4H-BaMnO3 by r²SCAN+U → ΔEf -2.5 eV per atom